Ba2Mg4Sn3Sb in P-4m2
functional: DFT-r2SCAN
ΔHf: -0.6 eV/atom

ZnWV₂ in P4/mmm
functional: DFT-r2SCAN
ΔHf: 0.0 eV/atom

BiIn2WO8 in Cmmm
functional: DFT-r2SCAN
ΔHf: -1.8 eV/atom

Mn₄La₃Si₄ in I4̄3m
functional: DFT-r2SCAN
ΔHf: -0.5 eV/atom

NbFeB4 in Pbam
functional: DFT-r2SCAN
ΔHf: -0.4 eV/atom

SnN2F4 in P-1
functional: r²SCAN+rVV10
ΔHf: -1.8 eV/atom

Al₂RhNiLa in P4/nmm
functional: DFT-r2SCAN
ΔHf: -0.7 eV/atom

Y2Ir3ZnGa4 in P-4m2
functional: DFT-r2SCAN
ΔHf: -0.7 eV/atom